Computed values

DFT-r2SCAN run on SrHfPd2 (P4/mmm) finished: formation energy = -0.62 eV per atom
DFT-r2SCAN run on tetragonal SnAlZn2Rh4 (P4/mmm, no. 123) finished: formation energy = -0.70 eV per atom
DFT-r2SCAN run on monoclinic Ga2IrTi3 (C2/c, no. 15) finished: formation energy = -0.61 eV per atom
DFT-r2SCAN run on alpha-SnMnLi2S4 finished: formation energy = -1.08 eV per atom
DFT-r2SCAN run on orthorhombic Mn3Mo3B4 (Amm2, no. 38) finished: formation energy = -0.44 eV per atom
DFT-r2SCAN run on triclinic Ra3Nb2O18P4 (P-1, no. 2) finished: formation energy = -2.90 eV per atom
DFT-r2SCAN run on orthorhombic ordered Hf0.5Ti0.5Cu (Pmmn, no. 59) finished: formation energy = -0.11 eV per atom
DFT-r2SCAN run on monoclinic Sc2CuB4O10 (P2_1/c, no. 14) finished: formation energy = -2.77 eV per atom
DFT-r2SCAN run on monoclinic UNa2N3 (C2/m, no. 12) finished: formation energy = -0.82 eV per atom
r2SCAN+rVV10 run on MgSe2 (C2/m) finished: formation energy = -0.87 eV per atom
DFT-r2SCAN run on tetragonal silver sulfide (P4/nmm, no. 129) finished: formation energy = -0.11 eV per atom [experiment: Ag2S (P21/c): formation enthalpy -33 kJ/mol (298 K)]
r2SCAN+rVV10 run on orthorhombic CaK2CsBr5 (Immm, no. 71) finished: formation energy = -2.10 eV per atom
DFT-r2SCAN run on rhombohedral InRh4Mg3 (R-3m, no. 166) finished: formation energy = -0.54 eV per atom
DFT-r2SCAN run on orthorhombic ZnLa2Ge3 (Pmm2, no. 25) finished: formation energy = -0.78 eV per atom
DFT-r2SCAN run on Ni2VAl (Fm-3m) finished: formation energy = -0.40 eV per atom
DFT-r2SCAN run on trigonal Mg2LaCaGe2 (P-3m1, no. 164) finished: formation energy = -0.61 eV per atom